Computed values

A surface Ir atom (bonded to 9 Ir, and to O of the adsorbate; 0.1 Å above the adsorbate-free surface's top heavy atom) beside intact adsorbed MoO2Cl2 on bare (111)-oriented iridium surface (surface coverage 0.98 nm⁻²) was studied in RPBE ΔSCF on r2SCAN+rVV10 geometries (remark: its lab check passed, but had no case like this; partly dissociated, with a bond stretched by over 18%; at best metastable, as a reacted form is lower), where its Ir 4f7/2 core-electron binding energy (CEBE) from E_F on a scale anchored to one measured line equals 60.76 eV and its iridium 4f7/2 core-electron binding energy shift (ΔCEBE) from the same level in the substrate equals -0.05 eV.